Computed values

* BaTaO3 (Pm-3m), (111) surface: r2SCAN+rVV10 electron work function 2.57 eV
* stannite Cu2CdSiTe4 (No. 121), temperature: 300, mass of: Cd, mass: 52.0: Boltzmann equation in r2SCAN, with Cd's mass set to 52 relative coherence contribution to the lattice thermal conductivity at 300 K (BTE, r2SCAN, one element's mass changed) 1.49 %, Γ_4ph/Γ_total of heat-carrying phonons at 300 K (r2SCAN, BTE, mass of one element changed) 17.0 %, phonon mean free path at 50% cumulative lattice thermal conductivity at 300 K (BTE, r2SCAN, one element's mass changed) 108.4 nm, κ_ph,a (300 K, r2SCAN BTE, modified mass for one atomic species) 6.21 W/mK, b-axis lattice thermal conductivity at 300 K (BTE, r2SCAN) with the atomic mass of one element changed 6.21 W/mK, κ_L along c at 300 K (r2SCAN BTE, mass of one atomic species changed) 4.89 W/mK
* ZnBe4Se5 (No. 82): r2SCAN bulk modulus B_0 76 GPa
* InGa7Se11 (No. 1): r2SCAN+rVV10 magnetic moment per atom 0.00 μB per atom
* VFe5AlSi3 (No. 160): r2SCAN mass density 6.94 g/cm^3, formation energy with respect to competing phases 1 meV/atom, crystal binding energy relative to isolated atoms 4.90 eV/atom
* Fe7Ga (No. 139): r2SCAN mass density 8.07 g/cm^3, formation energy with respect to competing phases 3 meV/atom, crystal binding energy relative to isolated atoms 4.50 eV/atom, DOS at E_F 0.52 per eV per atom
* Mg6CBi2 (No. 225), (331)-oriented surface: r2SCAN electron work function 3.30 eV
* NaAl4W3Re4O27 (No. 26): r2SCAN shear modulus μ 78 GPa, Young's modulus 192 GPa